In-Zn-O in the amorphous phase (In:Zn at. ratio 1:5), Zn atom (bonded to 3 O and 1 H; to 4 O without the defect; 1.69 Å from the defect) at an O vacancy holding two H (charge +2; as one H on metal and a hydroxyl; the missing O was bonded to 4 Zn; nearest metals Zn at 1.9 Å, Zn at 2.0 Å, Zn at 2.2 Å, Zn at 2.4 Å and Zn at 2.7 Å) by HSE06 on r2SCAN geometries (remark: such values missed their lab check; a learned potential made the glass) => ⁶⁷Zn NMR quadrupolar coupling parameter C_Q 9.0 MHz
a-InGaZnO (In:Ga:Zn = 1:3:6), Zn atom (bonded to 3 O; to 4 O without the defect; 2.57 Å from the defect) at an O vacancy (charge 0; the missing O was bonded to 1 Ga and 3 Zn; nearest metals Zn at 1.4 Å, Ga at 1.6 Å, Zn at 2.4 Å, Zn at 2.6 Å and Zn at 3.3 Å) by HSE06 on r2SCAN geometries (remark: such values missed their lab check; a learned potential made the glass; includes a lasting rearrangement of the glass) => ⁶⁷Zn NMR quadrupolar coupling parameter C_Q 37.4 MHz
Ga-Zn-O in the amorphous phase (Ga:Zn at. ratio 1:5), Zn atom (bonded to 4 O; 3.40 Å from the defect) at an O vacancy (charge +2; the missing O was bonded to 4 Zn; nearest metals Zn at 2.1 Å, Zn at 2.4 Å, Zn at 2.5 Å, Zn at 2.5 Å and Zn at 3.0 Å) by r²SCAN (remark: such values missed their lab check; a learned potential made the glass) => ⁶⁷Zn NMR quadrupolar coupling parameter C_Q -16.8 MHz, EFG asymmetry parameter η 0.74
a-InGaZnO (In:Ga:Zn = 5:1:3), Zn atom (bonded to 5 O; 2.53 Å from the defect) at interstitial H (charge -1; as H on metal; nearest metals In at 1.8 Å, In at 2.0 Å, Zn at 2.5 Å, Zn at 2.7 Å and In at 2.9 Å) by LAK on r2SCAN geometries (remark: such values missed their lab check; a learned potential made the glass; usually not the lowest form at this charge) => ⁶⁷Zn NMR quadrupolar coupling parameter C_Q -13.2 MHz
a-InGaZnO (In:Ga:Zn = 3:1:2), Zn atom (bonded to 4 O; 3.00 Å from the defect) at an O vacancy with one H 4.0 Å away (charge -1; as H on metal; the missing O was bonded to 2 In and 2 Zn; the metals nearest to the vacant site are In at 1.3 Å, In at 1.7 Å, In at 2.8 Å, Zn at 3.8 Å and Ga at 3.8 Å) by HSE06 on r2SCAN geometries (remark: such values missed their lab check; a learned potential made the glass; metals trap two of the electrons, and in HSE06 such forms are almost never as stable as charge +1) => ⁶⁷Zn NMR quadrupolar coupling parameter C_Q -10.7 MHz
a-InGaZnO (In:Ga:Zn = 1:2:1), Zn atom (bonded to 4 O; 2.95 Å from the defect) at an O vacancy holding one H (charge +1; as H on metal; the missing O was bonded to 1 In and 2 Ga; nearest metals Ga at 1.8 Å, In at 2.3 Å, Zn at 2.8 Å, Zn at 2.8 Å and Zn at 3.1 Å) by r²SCAN (remark: such values missed their lab check; a learned potential made the glass) => ⁶⁷Zn NMR quadrupolar coupling parameter C_Q 18.0 MHz, EFG asymmetry parameter η 0.78
a-InGaZnO (In:Ga:Zn = 5:1:6), Zn atom (bonded to 4 O; 2.07 Å from the defect) at an O vacancy (charge +2; the missing O was bonded to 4 Zn; nearest metals Zn at 2.0 Å, Zn at 2.1 Å, Zn at 2.1 Å, Zn at 2.3 Å and Ga at 3.3 Å) by r²SCAN (remark: such values missed their lab check; a learned potential made the glass) => ⁶⁷Zn NMR quadrupolar coupling parameter C_Q 29.5 MHz, EFG asymmetry parameter η 0.53
amorphous In-Ga-Zn oxide (In:Ga:Zn = 3:2:1), Zn atom (bonded to 4 O; 3.90 Å from the defect) at an O vacancy holding one H (charge -1; as H on metal; the missing O was bonded to 1 In, 1 Ga and 1 Zn; nearest metals Zn at 1.9 Å, Ga at 1.9 Å, In at 2.2 Å, Ga at 3.2 Å and In at 3.7 Å) by LAK on r2SCAN geometries (remark: such values missed their lab check; a learned potential made the glass; metals trap two of the electrons, and in HSE06 such forms are almost never as stable as charge +1) => ⁶⁷Zn NMR quadrupolar coupling parameter C_Q 20.2 MHz
Ga-Zn-O in the amorphous phase (Ga:Zn at. ratio 1:2), Zn atom (bonded to 4 O; 3.54 Å from the defect) at interstitial H (charge +1; as a hydroxyl; nearest metals Ga at 2.4 Å, Zn at 2.5 Å, Zn at 2.6 Å, Zn at 2.8 Å and Ga at 2.9 Å) by LAK on r2SCAN geometries (remark: such values missed their lab check; a learned potential made the glass; includes a lasting rearrangement of the glass; the sign means little, as η is near 1) => ⁶⁷Zn NMR quadrupolar coupling parameter C_Q -15.8 MHz
low-density a-InGaZnO4 (ρ = 5.24 g/cm³), Zn atom (bonded to 4 O and 1 H; to 4 O without the defect; 1.77 Å from the defect) at an O vacancy with one H 2.6 Å away (charge -1; as H on metal; the missing O was bonded to 2 In and 2 Zn; the metals nearest to the vacant site are In at 1.6 Å, In at 2.0 Å, Zn at 2.2 Å, Zn at 2.3 Å and Ga at 3.4 Å) by HSE06 on r2SCAN geometries (remark: such values missed their lab check; a learned potential made the glass; metals trap two of the electrons, and in HSE06 such forms are almost never as stable as charge +1) => ⁶⁷Zn NMR quadrupolar coupling parameter C_Q 31.6 MHz
In-Zn-O in the amorphous phase (In:Zn at. ratio 1:1), Zn atom (bonded to 4 O; 2.53 Å from the defect) at interstitial H (charge +1; as a hydroxyl; nearest metals Zn at 2.5 Å, Zn at 2.5 Å, In at 2.6 Å, Zn at 2.9 Å and Zn at 2.9 Å) by HSE06 on r2SCAN geometries (remark: such values missed their lab check; a learned potential made the glass) => ⁶⁷Zn NMR quadrupolar coupling parameter C_Q -24.9 MHz
a-InGaZnO (In:Ga:Zn = 1:1:2), Zn atom (with a share of the trapped electrons; neighbours O at 1.96, 1.96 and 2.19 Å; nearest metal Ga at 2.51 Å; 1.58 Å from the defect) at an O vacancy holding one H (charge -1; as H on metal; the missing O was bonded to 1 Ga and 2 Zn; nearest metals Zn at 1.6 Å, Ga at 1.7 Å, Zn at 2.1 Å, Zn at 3.2 Å and Ga at 3.3 Å) by HSE06 on r2SCAN geometries (remark: such values missed their lab check; a learned potential made the glass; it may ionize in a larger cell; metals trap two of the electrons, and in HSE06 such forms are almost never as stable as charge +1) => ⁶⁷Zn NMR quadrupolar coupling parameter C_Q 22.1 MHz, EFG asymmetry parameter η 0.24
amorphous In-Zn oxide (In:Zn = 1:2), Zn atom (bonded to 4 O; 3.33 Å from the defect) at an O vacancy (charge +2; the missing O was bonded to 2 In and 2 Zn; nearest metals In at 2.4 Å, In at 2.4 Å, Zn at 2.5 Å, Zn at 2.5 Å and Zn at 2.8 Å) by r²SCAN (remark: such values missed their lab check; a learned potential made the glass; includes a lasting rearrangement of the glass) => ⁶⁷Zn NMR quadrupolar coupling parameter C_Q 15.7 MHz, EFG asymmetry parameter η 0.40
Ga-Zn-O in the amorphous phase (Ga:Zn at. ratio 1:1), Zn atom (bonded to 4 O at 1.96 to 2.05 Å), defect-free, melt-quenched sample 5 by r²SCAN (remark: such values missed their lab check; a learned potential made the glass) => ⁶⁷Zn NMR quadrupolar coupling parameter C_Q -12.9 MHz, EFG asymmetry parameter η 0.39
In-Zn-O in the amorphous phase (In:Zn at. ratio 1:3), Zn atom (bonded to 4 O; to 5 O without the defect; 2.05 Å from the defect) at an O vacancy (charge +2; the missing O was bonded to 4 Zn; nearest metals Zn at 1.9 Å, Zn at 2.1 Å, Zn at 2.4 Å, Zn at 2.9 Å and Zn at 2.9 Å) by r²SCAN (remark: such values missed their lab check; a learned potential made the glass) => ⁶⁷Zn NMR quadrupolar coupling parameter C_Q -19.9 MHz, EFG asymmetry parameter η 0.75
a-InGaZnO (In:Ga:Zn = 4:1:1), Zn atom (neighbours O at 1.88, 2.00 and 2.06 Å; H at 1.62 Å; nearest metal In at 3.02 Å; 1.62 Å from the defect) at an O vacancy holding one H (charge -1; as H on metal; the missing O was bonded to 3 In and 1 Zn; nearest metals In at 1.9 Å, Zn at 2.2 Å, In at 2.3 Å, In at 2.5 Å and Ga at 3.2 Å) by HSE06 on r2SCAN geometries (remark: such values missed their lab check; a learned potential made the glass; it may ionize in a larger cell; metals trap two of the electrons, and in HSE06 such forms are almost never as stable as charge +1) => ⁶⁷Zn NMR quadrupolar coupling parameter C_Q -21.8 MHz, EFG asymmetry parameter η 0.81
a-InGaZnO (In:Ga:Zn = 1:1:4), Zn atom (with a share of the trapped electrons; neighbours O at 1.97, 2.09 and 2.11 Å; nearest metal Zn at 2.42 Å; 1.53 Å from the defect) at an O vacancy with one H 4.2 Å away (charge -1; as H on metal; the missing O was bonded to 4 Zn; the metals nearest to the vacant site are Zn at 1.5 Å, Zn at 1.7 Å, In at 2.1 Å, Zn at 2.7 Å and Zn at 3.3 Å) by HSE06 on r2SCAN geometries (remark: such values missed their lab check; a learned potential made the glass; it may ionize in a larger cell; metals trap two of the electrons, and in HSE06 such forms are almost never as stable as charge +1) => ⁶⁷Zn NMR quadrupolar coupling parameter C_Q 14.1 MHz, EFG asymmetry parameter η 0.65
amorphous In-Zn oxide (In:Zn = 2:1), Zn atom (bonded to 4 O at 1.94 to 2.03 Å), defect-free, quenched sample 8 by HSE06 on r2SCAN geometries (remark: such values missed their lab check; a learned potential made the glass) => ⁶⁷Zn NMR quadrupolar coupling parameter C_Q -22.4 MHz
amorphous Ga-Zn oxide (Ga:Zn = 2:1), Zn atom (bonded to 5 O; to 4 O without the defect; 3.92 Å from the defect) at an O vacancy with one H 2.0 Å away (charge -1; as H on metal; the missing O was bonded to 2 Ga and 2 Zn; the metals nearest to the vacant site are Ga at 1.5 Å, Zn at 1.6 Å, Ga at 2.0 Å, Zn at 2.7 Å and Zn at 2.8 Å) by HSE06 on r2SCAN geometries (remark: such values missed their lab check; a learned potential made the glass; metals trap two of the electrons) => ⁶⁷Zn NMR quadrupolar coupling parameter C_Q 25.7 MHz
a-InGaZnO (In:Ga:Zn = 2:1:2), Zn atom (bonded to 5 O; 3.01 Å from the defect) at an O vacancy with one H 2.9 Å away (charge -1; as H on metal; the missing O was bonded to 2 Ga and 1 Zn; the metals nearest to the vacant site are In at 2.1 Å, In at 2.1 Å, Zn at 2.2 Å, Zn at 3.3 Å and Ga at 3.4 Å) by HSE06 on r2SCAN geometries (remark: such values missed their lab check; a learned potential made the glass; it may ionize in a larger cell; metals trap two of the electrons, and in HSE06 such forms are almost never as stable as charge +1; includes a lasting rearrangement of the glass) => ⁶⁷Zn NMR quadrupolar coupling parameter C_Q -25.3 MHz
a-InGaZnO (In:Ga:Zn = 2:3:1), Zn atom (bonded to 5 O; 3.23 Å from the defect) at interstitial H (charge -1; as a hydroxyl; nearest metals Zn at 2.3 Å, Zn at 2.4 Å, Ga at 2.5 Å, Ga at 2.6 Å and Zn at 2.7 Å) by r²SCAN (remark: such values missed their lab check; a learned potential made the glass; metals trap two of the electrons, and in HSE06 such forms are almost never as stable as charge +1) => ⁶⁷Zn NMR quadrupolar coupling parameter C_Q -19.9 MHz, EFG asymmetry parameter η 0.68
a-InGaZnO (In:Ga:Zn = 1:4:1), Zn atom (bonded to 4 O; 3.88 Å from the defect) at an O vacancy holding one H (charge +1; as H on metal; the missing O was bonded to 1 In and 2 Ga; nearest metals Ga at 2.1 Å, In at 2.5 Å, Ga at 2.6 Å, Ga at 3.2 Å and Ga at 3.4 Å) by LAK on r2SCAN geometries (remark: such values missed their lab check; a learned potential made the glass) => ⁶⁷Zn NMR quadrupolar coupling parameter C_Q 29.2 MHz
amorphous In-Ga-Zn oxide (In:Ga:Zn = 2:1:1), Zn atom (bonded to 4 O; 3.36 Å from the defect) at an O vacancy holding one H (charge -1; as H on metal; the missing O was bonded to 1 Ga and 2 Zn; nearest metals Zn at 1.6 Å, Ga at 1.6 Å, Zn at 2.6 Å, Zn at 2.7 Å and Zn at 3.4 Å) by LAK on r2SCAN geometries (remark: such values missed their lab check; a learned potential made the glass; it may ionize in a larger cell; metals trap two of the electrons, and in HSE06 such forms are almost never as stable as charge +1) => ⁶⁷Zn NMR quadrupolar coupling parameter C_Q -9.8 MHz
a-InGaZnO (In:Ga:Zn = 1:3:2), Zn atom (bonded to 4 O; to 5 O without the defect; 1.95 Å from the defect) at an O vacancy (charge 0; the missing O was bonded to 2 Ga and 1 Zn; nearest metals Ga at 1.5 Å, Ga at 1.5 Å, Zn at 2.0 Å, Ga at 2.9 Å and Zn at 3.5 Å) by LAK on r2SCAN geometries (remark: such values missed their lab check; a learned potential made the glass) => ⁶⁷Zn NMR quadrupolar coupling parameter C_Q 35.8 MHz